Simulation summary

ScO (Fm-3m) by DFT (r2SCAN) → volume 11 Å³ per atom